crystal & case & method & remark & result \\
\hline
bare Cu(111) & reaction HfCl4 → HfCl4* (between the inhibitors) at a full inhibitor layer of p-toluidine (bound by toluidine → C7H8N* + ½ H2; 4.0 per nm²), less one molecule per cell,, 1.48 nm² cell & r2SCAN+rVV10 & not checked against measurements; the inhibitors move aside, over an unknown barrier & reaction energy (from the separated reactants to the adsorbed products) -1.83 eV \\
SiO2(101) (α-cristobalite, OCH3 coverage 4.9 nm⁻²) & RuO4 adsorbed, 1.63 nm² cell & r2SCAN+rVV10 & - & shortest distance from the molecule's Ru to the surface's O 3.09 Å; net Bader charge of the adsorbed molecule -0.05 e \\
bare TiN(100) & reaction Mo(cht)(CO)3 → Mo(cht)(CO)2* + CO* (and then CO leaves to the gas; Mo(cht)(CO)3 = tricarbonyl(cycloheptatriene)molybdenum) at a full inhibitor layer of bis(dimethylamino)dimethylsilane (bound by SiMe2(NMe2)2 → SiC4H12N* + C2H6N*; 1.1 per nm²), less one molecule per cell,, 1.78 nm² cell & rev-vdW-DF2//r2SCAN+rVV10 & not checked against measurements; a spectator ligand has slipped on or left its metal & transition-state energy (relative to the separated reactants) -1.16 eV; activation barrier (from the adsorbed state) 0.44 eV; shift of the transition-state energy by the inhibitor (inhibited less uninhibited surface, each at its best site) -0.57 eV \\
clean tungsten (110) surface & reaction HfCp(NMe2)3 → C11H22HfN3* + H* (by C-H scission; HfCp(NMe2)3 = (cyclopentadienyl)tris(dimethylamido)hafnium) at a full inhibitor layer of butyltrihydroxysilane (bound by Si(nBu)(OH)3 → SiC4H11O3* + ½ H2; 5.4 per nm²), 1.48 nm² cell, gas at 10 Pa & transition-state theory on r2SCAN+rVV10 & not checked against measurements; a surface atom is drawn up, over an unknown barrier; from a constrained structure, not a true saddle; its electronic state is in doubt; the final products' energy is unknown; with estimated vibrations & log10 of the net rate per site in s⁻¹, ignoring competing reactions (150 °C) -117.3; log10 of the net rate per site in s⁻¹, ignoring competing reactions (250 °C) -96.2; log10 of the net rate per site in s⁻¹, ignoring competing reactions (350 °C) -81.9 \\
β-Si3N4(0001) with 6.0 OH/nm² and 6.0 NH/nm² & reaction O-H* + Ru(C6H6)(chd) → O-Ru(C6H6)(chd·H)* (Ru(C6H6)(chd) = (benzene)(1,3-cyclohexadiene)ruthenium), 1.50 nm² cell & optB88-vdW//r2SCAN+rVV10 & r2SCAN+rVV10 missed its lab check on barriers; a lower path may exist; the saddle may be that of another motion; the slab has a lower form & activation barrier (from the adsorbed state) 0.73 eV; transition-state energy (relative to the separated reactants) -0.13 eV \\
a-Al2O3 (7.2 OH/nm²) & reaction O-H* + InCp → O-In* + CpH (InCp = (cyclopentadienyl)indium) at a full inhibitor layer of aniline (bound by aniline + OH* → C6H6N* + H2O; 4.5 per nm²), less one molecule per cell,, 1.11 nm² cell & r2SCAN+rVV10 & not checked against measurements; one patch of a glass that a learned potential made; the slab has a lower form & transition-state energy (relative to the separated reactants) 0.55 eV; activation barrier (from the adsorbed state) 1.00 eV; shift of the transition-state energy by the inhibitor (inhibited less uninhibited surface, each at its best site) 0.69 eV; reaction energy (from the separated reactants to the adsorbed products) -0.75 eV; reaction energy (from the separated reactants to the separated products) -0.35 eV \\
aminated (001) surface of monoclinic HfO2 with bridging NH2 and OH densities of 3.8 and 3.8 nm⁻², respectively & reaction Mo(CO)6 → Mo(CO)5* + CO, 1.06 nm² cell, gas at 10 Pa & transition-state theory on optB88-vdW//r2SCAN+rVV10 & r2SCAN+rVV10 missed its lab check on sticking probabilities; the slab has a lower form & log10 of the net rate per site in s⁻¹, ignoring competing reactions (150 °C) -8.4; log10 of the net rate per site in s⁻¹, ignoring competing reactions (250 °C) -6.8; log10 of the net rate per site in s⁻¹, ignoring competing reactions (350 °C) -5.7; log10 of the net rate per site in s⁻¹, ignoring competing reactions (450 °C) -4.9 \\
clean ruthenium (0001) surface & reaction RuO4 → RuO3* + O* at a full inhibitor layer of (dimethylamino)dimethyl(octyl)silane (bound by SiMe2(nOct)(NMe2) → SiC12H28N* + ½ H2; 1.9 per nm²), less one molecule per cell,, 1.57 nm² cell & r2SCAN+rVV10 & not checked against measurements; the reference layer relaxed to a lower form & transition-state energy (relative to the separated reactants) -5.00 eV; shift of the transition-state energy by the inhibitor (inhibited less uninhibited surface, each at its best site) 0.26 eV; reaction energy (from the separated reactants to the adsorbed products) -5.78 eV \\
Si0.5Ge0.5(100) surface with each dimer's Si bearing OH and its Ge bearing H, on alternate sides of the dimer row & HfCl4 adsorbed on a full inhibitor layer of (dimethylamino)trimethylsilane (bound by SiMe3(NMe2) + H* → SiC3H9* + C2H7N; 3.3 per nm²), less one molecule per cell,, 1.22 nm² cell & r2SCAN+rVV10 & not checked against measurements; one random arrangement of the alloy & molecular adsorption energy (negative if bound) -1.10 eV \\
OH-terminated disordered RuO2 layer on Ru(0001) at 3.8 OH/nm², modelling native ruthenium oxide & reaction Ru(chd)(CO)3 → Ru(chd)(CO)2* + CO* (Ru(chd)(CO)3 = tricarbonyl(1,3-cyclohexadiene)ruthenium), 1.57 nm² cell, gas at 10 Pa & transition-state theory on r2SCAN+rVV10 & this method missed its lab check on sticking probabilities; a lower, reacted state exists; one patch of a glass that a learned potential made; the product can fall back, so it assumes a further step that takes 1 s; with estimated vibrations & log10 of the net rate per site in s⁻¹, ignoring competing reactions (150 °C) -5.6; log10 of the net rate per site in s⁻¹, ignoring competing reactions (250 °C) -7.5; log10 of the net rate per site in s⁻¹, ignoring competing reactions (350 °C) -8.9; log10 of the net rate per site in s⁻¹, ignoring competing reactions (450 °C) -9.8 \\
H-terminated Ge(100)-(2×1), one H per surface dimer atom & reaction Ge-H* + SiCl4 → Ge-Cl* + SiHCl3, 1.28 nm² cell, gas at 10 Pa & transition-state theory on optB88-vdW//r2SCAN+rVV10 & r2SCAN+rVV10 missed its lab check on sticking probabilities & Arrhenius activation energy of the reaction from the adsorbed state (250 °C) 1.32 eV; log10 of the rate constant of the reaction from the adsorbed state in s⁻¹ (250 °C) -0.5; log10 of the reverse rate constant in s⁻¹ (250 °C) -0.8; log10 of the reaction probability per collision (250 °C) -13.1 \\
hydroxylated wz-ZnO(0001) slab with a bridging OH surface density of 5.6 nm⁻² & tricarbonyl(trimethylenemethane)ruthenium adsorbed on a full inhibitor layer of (dimethylamino)trimethylsilane (bound by SiMe3(NMe2) + H* → SiC3H9* + C2H7N; 2.8 per nm²), 1.44 nm² cell & HSE06-D3(BJ)//r2SCAN+rVV10 & not checked against measurements; the polar slab has an unscreened field & molecular adsorption energy (negative if bound) -0.41 eV \\
OH-covered wurtzite CoO(0001) (5.7 bridging OH/nm²) as a model for the native oxide on Co & reaction O-[C6H11]* + MoCl5 → O-MoCl4* + [C6H11]Cl* at a full inhibitor layer of 3-hexyne (bound by hexyne + H* → C6H11*; 2.8 per nm²), less one molecule per cell,, 1.40 nm² cell & r2SCAN+rVV10 & not checked against measurements; other bonds change too & reaction energy (from the separated reactants to the adsorbed products) -2.77 eV \\